DFT results

CaZn2F6 [C2/m] by DFT-r2SCAN → nearest neighbours (Zn–F) 1.97 Å, nearest neighbours (Ca–F) 2.26 Å
LaAu2Zn2 [I4/mmm] by DFT-r2SCAN → nearest neighbours (Au–Zn) 2.63 Å, nearest neighbours (La–Au) 3.26 Å
KPI4 [C2] by r2SCAN+rVV10 → nearest neighbours (P–I) 2.49 Å, nearest neighbours (K–I) 3.48 Å
Mg3Cu4Ga2 [C2/m] by DFT-r2SCAN → nearest neighbours (Cu–Cu) 2.41 Å, nearest neighbours (Cu–Ga) 2.42 Å, nearest neighbours (Mg–Cu) 2.67 Å
Ti2Sb [P4/nmm] by DFT-r2SCAN → nearest neighbours (Ti–Sb) 2.80 Å, nearest neighbours (Ti–Ti) 2.80 Å
Sr2IrNbO6 [P21/m] by DFT-r2SCAN → nearest neighbours (Nb–O) 1.96 Å, nearest neighbours (Ir–O) 2.03 Å, nearest neighbours (Sr–O) 2.44 Å
Ag3Mg2RuO6 [C2/m] by DFT-r2SCAN → nearest neighbours (Ru–O) 1.97 Å, nearest neighbours (Mg–O) 2.08 Å, nearest neighbours (Ag–O) 2.41 Å
Rh2Zn2Si [P4/mbm] by DFT-r2SCAN → nearest neighbours (Rh–Si) 2.28 Å, nearest neighbours (Zn–Zn) 2.57 Å
BaIn2ThBr8 [Pmmm] by r2SCAN+rVV10 → nearest neighbours (Th–Br) 2.94 Å, nearest neighbours (In–Br) 3.17 Å, nearest neighbours (Ba–Br) 3.26 Å
BaZnWF7 [P21/c] by r2SCAN+U → nearest neighbours (Zn–F) 1.92 Å, nearest neighbours (W–F) 2.04 Å, nearest neighbours (Ba–F) 2.64 Å
Fe2RuGe [Pmmm] by DFT-r2SCAN → nearest neighbours (Fe–Fe) 2.51 Å, nearest neighbours (Ru–Ge) 2.51 Å
C20H32CoN6O12 [P-1] by r2SCAN+rVV10 → nearest neighbours (H–O) 0.98 Å, nearest neighbours (H–C) 1.08 Å, nearest neighbours (N–O) 1.25 Å, nearest neighbours (C–O) 1.27 Å, nearest neighbours (N–C) 1.32 Å, nearest neighbours (Co–O) 2.03 Å
In2PaTaO8 [Cmmm] by DFT-r2SCAN → nearest neighbours (Ta–O) 1.98 Å, nearest neighbours (Pa–O) 2.10 Å, nearest neighbours (In–O) 2.15 Å
Sr2RhP [R3m] by r2SCAN+rVV10 → nearest neighbours (Rh–P) 2.40 Å, nearest neighbours (Sr–P) 3.13 Å, nearest neighbours (Sr–Rh) 3.13 Å
V12RhGe3 [Pmmm] by DFT-r2SCAN → nearest neighbours (V–V) 2.25 Å, nearest neighbours (V–Ge) 2.62 Å, nearest neighbours (V–Rh) 2.62 Å
NaSb3O4Br2 [Amm2] by DFT-r2SCAN → nearest neighbours (Sb–O) 2.13 Å, nearest neighbours (Na–O) 2.46 Å, nearest neighbours (Na–Br) 3.13 Å